Simulation summary

We ran PBE0-D3(BJ)/SMD//B3LYP-D4 with 12 explicit outer waters on the conversion of [MoOF(OH)₂(H₂O)₂] to [MoOF(OH)₃]⁻ in water by H⁺ dissociation coupled with H₂O elimination (remark: the same calculation in ωB97M-V/SMD missed its lab check; the method's mean absolute error on like measurements is 2.2 log units) and found that its pKa at 25 °C is 5.2.
We ran LAK on r2SCAN geometries on an O atom (bonded to 2 In, 1 Ga and 1 Zn; 2.63 Å from the defect) at an O vacancy holding one H (charge -1; as H on metal; the missing O was bonded to 3 In; nearest metals In at 1.9 Å, In at 2.2 Å, In at 2.4 Å, In at 2.5 Å and Ga at 3.6 Å) in amorphous InGaZnO_x (In/Ga/Zn molar ratio 5/1/6) (remark: such values missed their lab check; a learned potential made the glass; it may ionize in a larger cell; metals trap two of the electrons, and in HSE06 such forms are almost never as stable as charge +1; includes a lasting rearrangement of the glass) and found that its quadrupole coupling C_Q of ¹⁷O is 1.73 MHz.
When 4H hexagonal SrSnO3 (stress-free) is calculated with r2SCAN+rVV10 (remark: not checked against measurements; the 4H hexagonal cell's phonons weren't tested), the energy relative to the perovskite phase is 567.8 meV per formula unit.
When B on Ga's site next to a vacancy of Ga in wurtzite GaN [P63mc] (charge -1, spin 1, about C1 symmetry, nucleus: N with 3 Ga at 1.92 to 1.93 Å, 3.63 Å from the atom with the most spin) is calculated with HSE06, the net p spin on the atom (in its PAW sphere) is 0.537 electrons.
When a surface Co atom (bonded to 6 Si, and to N of the adsorbate; 0.5 Å below the adsorbate-free surface's top heavy atom; one of 2 alike) beside reacted NF3 (split into N (on Co and Si) and 3 × F (on Si)) on uncovered (111) face of CoSi₂ with a terminal silicon–cobalt–silicon trilayer (0.91 nm⁻² coverage) is calculated with r2SCAN on r2SCAN+rVV10 geometries (remark: other products may be lower), the Bader charge of Co (ground state) is -0.63 e and the Bader charge of Co (with the core hole, counting its charge) is -0.41 e.
When the dissociation of adsorbed CH₃CH₂OH into adsorbed CH₃CHOH and H on Ru(0001) with 1.3 preadsorbed ethylbenzene molecules per nm² (1.59 nm² cell, PhEt: ethylbenzene) is calculated with RPBE//rev-vdW-DF2, the reverse activation barrier from the separately adsorbed products is 1.11 eV.
When Ta at the Σ11 (113)[1-10] symmetric tilt grain boundary in fcc Cu (one solute atom per 0.85 nm²) is calculated with RPBE (remark: only its sign in r2SCAN was checked against measurements), the Rice-Wang change in the work of separation per solute atom (negative if embrittling) (solute left where the cleavage finds it) is 1.38 eV.
We ran ωB97M-V//ωB97X-D3(BJ) on the gas-phase oxidative addition MoCp2 + H2O → MoHCp2(OH) (remark: this method missed its lab check on activation energies) and found that its activation enthalpy at 298 K (from separated reactants, triplet path) is 153.4 kJ/mol.
We ran ωB97M-V//ωB97X-D3(BJ) on gaseous TaF4(OiPr) (name: tetrafluoro(isopropoxo)tantalum) and found that its Ta 5d share of the extra electron's orbital in the relaxed anion is 64 %, its Ta 6s share of the extra electron's orbital in the relaxed anion is 14 %, its F 2p share of the extra electron's orbital in the relaxed anion is 9 %, its share of the extra electron's orbital in the relaxed anion that lies outside the free atoms' occupied shells is 7 % and its root-mean-square radius of the extra electron's orbital in the relaxed anion is 1.6 Å.
We ran CCSD(T)//ωB97X-D3(BJ) on the gas-phase ligand exchange Cu(Me-amd) + Si2H6 → CuH + CH3NC(CH3)N(CH3)SiH2SiH3 (Me-amd: N,N'-dimethylacetamidinate) (remark: not checked against measurements) and found that its reaction enthalpy at 298 K is 2.6 kJ/mol.
When a nearest-neighbor Hᵢ–Hᵢ pair in m-HfO₂ (charge +1, spin 1/2, about C1 symmetry, nucleus: Hf with 7 O at 2.05 to 2.24 Å, 3.33 Å from the atom with the most spin) is calculated with HSE06 (remark: this charge is never the stable one), the net spin on the atom (in its Voronoi cell) is 0.032 electrons, the net s spin on the atom (in its PAW sphere) is 0.001 electrons and the net d spin on the atom (in its PAW sphere) is 0.031 electrons.
We ran ωB97X-D3(BJ) on gaseous ZrCl2(OMe)⁺ (singlet, cation of: dichloro(methoxo)zirconium) and found that its Hirshfeld charge on the Zr atom is 1.11 e, its Hirshfeld charge on each Cl atom is -0.07 e and its Hirshfeld charge on the methoxo ligand is 0.03 e.
We ran rev-vdW-DF2 on the elementary step *N(CH₃)₂ + *H₂O → *HN(CH₃)₂ + *OH on the Mo(111) surface (remark: this method missed its lab check) and found that its activation barrier from the separately adsorbed reactants is 0.30 eV.
We ran r2SCAN with semicore states on an O atom (bonded to 1 Ga and 2 Zn at 1.81 to 1.95 Å) in amorphous InGaZnO4 of low density (5.24 g/cm³) (defect-free, quenched sample 6) (remark: such values missed their lab check; a learned potential made the glass; the sign means little, as η is near 1) and found that its quadrupole coupling C_Q of ¹⁷O is 4.08 MHz.
When the band of the Si-H stretch of SiH bonded to Ge and two Si (one mode per cell) at the reacting site before the step SiH2Cl* → SiH* + HCl(g) (at two bonded surface atoms (Ge-SiH2Cl and Ge-H)) on Si(110) slab with H atoms on the remaining surface sites (cell area 1.3 nm²) is calculated with rev-vdW-DF2, the harmonic wavenumber is 2088 cm-1.
We ran RPBE//rev-vdW-DF2 on the reaction HCHO* → HCO* + H* on Co/Si-terminated CoSi(100) and found that its activation barrier from the adsorbed reactant is 0.45 eV and its energy of the transition state relative to the gas-phase reactant is -0.36 eV.
We ran B2GP-PLYP-D3(BJ)//ωB97X-D3(BJ) on the gas-phase electron-impact dissociative ionization e + IrCl(PF₃) → Ir(PF₃)⁺ + Cl + 2e (remark: not checked against measurements) and found that its thermochemical threshold energy at 0 K is 11.66 eV.
We ran RPBE ΔSCF on r2SCAN+rVV10 geometries on a C atom (bonded to O and 2 C, and to Si of the surface) of intact adsorbed acetone on bare (010) surface of NiSi (space group Pnma, b < a and b < c) (0.89 nm⁻² coverage) (remark: not checked against measurements; the thin slab distorts; the surface is metastable, as it has a lower form) and found that its core-level C 1s binding-energy shift (relative to C bonded to O and 2 C in gaseous acetone, after adding the adsorbate-free surface's work function) is -3.60 eV.
When the reaction Te (adatom) + Ge (top layer) → Te (top layer) + Ge (adatom) (incorporation of an adatom) on clean Si(001)-2×1, with its top layer of Ge (2.36 nm² supercell) is calculated with r2SCAN+rVV10 (remark: not checked against measurements; includes a rearrangement of the surface), the incorporation energy (negative if favourable) is -0.30 eV.
We ran LC-ωPBE-D3(BJ)/SMD//B3LYP-D4 on Ga-P bond breaking by HCl(aq) in GaP modeled as a GaCl₂(H₂O)-PH₂ cluster (pathway with the new ligand coordinating to the metal first, 3 additional explicit waters, preformed etchant complex at 1 mol/L) (remark: this method missed its lab check; in ωB97M-V/SMD it lies below a neighboring minimum, so is no barrier from that side; includes the metal's uptake of water; the metal may hold too few waters) and found that its Gibbs energy of the third transition state relative to the separated reactants (Ga-P breaks, 25 °C) is -25.0 kJ/mol.
We ran HSE06 on a nearest-neighbor Hᵢ–B(Si) pair in α-quartz SiO₂ (most stable geometry for each charge state) (remark: not checked against measurements) and found that its relaxation volume (charge 0) is -5.1 Å³, its slope of the formation energy with tensile biaxial strain in the (001) plane (charge 0) is 18 meV/%, its slope of the formation energy with tensile strain under uniaxial stress along [100] (charge 0, minimum over orientations) is -15 meV/% and its slope of the formation energy with tensile strain under uniaxial stress along [100] (charge 0, maximum over orientations) is 41 meV/%.
When the Si–C bond-breaking reaction of Si(CH₂SiH₃)₂(OH)-CH₂SiH₃ (a cluster modeling SiC or SiCO) with OH⁻ in water (3 additional explicit H₂O, etchant at 1 mol L⁻¹, associative reaction path) is calculated with ωB97M-V/C-PCM//B3LYP-D4 (remark: this method missed its lab check), the Gibbs energy barrier at 25 °C (largest rise from the reactants or any minimum reached first) is 114.1 kJ/mol and the log10 of the Eyring rate per bond in s⁻¹ (25 °C, 1 mol/L of etchant) is -7.2.
When an Asᵢ center in zinc-blende CdS is calculated with r2SCAN, the distance from the As atom to its nearest neighbour, S (charge +2) is 2.26 Å, the distance from the As atom to its nearest neighbour, S (charge +1) is 2.32 Å and the distance from the As atom to its nearest neighbour, S (charge 0) is 2.21 Å.
We ran PBE0-D3(BJ)//ωB97X-D3(BJ) on the gas-phase electron-impact dissociative ionization e + WOCl₃ → WOCl₂⁺ + Cl + 2e (remark: not checked against measurements) and found that its thermochemical threshold energy at 0 K is 12.49 eV.
When V_O + H near the interface of a-Al₂O₃ on a-In₃GaZn₂O₈ (5.2 Å deep in a-Al₂O₃, measured from interface 1) is calculated with HISS (remark: one site in one model; shallow levels aren't counted; the passivant doesn't stay bonded at the defect; includes a wider rearrangement of the stack), the stable charge across the gap of amorphous In3GaZn2O8 is 3 e.
We ran r2SCAN+rVV10 on r2SCAN geometries on molybdenum interstitial in amorphous HfAl₂O₅ (charge state +4, EF at midgap, averaged over the lowest-energy site of each cell) (remark: not checked against measurements; a learned potential made the glass; the glass settled further in some cells) and found that its solution energy (against bulk Mo) is 2.66 eV and its solution energy (against a free Mo atom) is -3.33 eV.
We ran CCSD(T)//ωB97X-D3(BJ) on the gas-phase dissociative ionization e⁻ + SnH2(NMe2) → SnH(NMe2)⁺ + H + 2 e⁻ (remark: not checked against measurements) and found that its thermochemical threshold energy at 0 K is 9.28 eV.
We ran DD-PBE0 on HSE06 geometries on an Oᵢ center in beta-Si₃N₄ (charge state +1, total spin 1/2, approximate point group C1) and found that its net spin on all the N atoms is 0.76 electrons, its net spin on all the O atoms is 0.22 electrons and its net spin on all the Si atoms is 0.02 electrons.
We ran rev-vdW-DF2 on an ordered monolayer of the alcohol C18H38O (R-OH → RO* + H*, R = octadecyl, H* on a surface anion) on bare m-ZrO₂(-111) surface (molecular coverage 2.25 nm⁻², 1 per periodic cell) (remark: not checked against measurements) and found that its reaction energy per molecule (from the uncoated surface and the gas, negative if favourable) is -2.82 eV and its reaction energy per area (from the uncoated surface and the gas, negative if favourable) is -6.4 eV/nm².
When Mo adatom on free-standing 1H-phase MoS₂ monolayer with three missing S columns about a single ring is calculated with RPBE on r2SCAN+rVV10 geometries (remark: not checked against measurements; leaving the opening costs more), the barrier to pass through the sheet from where it lands is 2.07 eV.
When the gas-phase reaction LiF → Li + F is calculated with r2SCAN-D4//PBE0-D3(BJ) (remark: not checked against measurements), the bond dissociation enthalpy at 298 K is 557.5 kJ/mol.
When a freestanding (110) thin film (t = 0.42 nm) of RuAl [Pm-3m, no. 221] (2-atomic-layer-thick film) is calculated with r2SCAN, the density of states at the Fermi level is 0.868 states/(eV atom).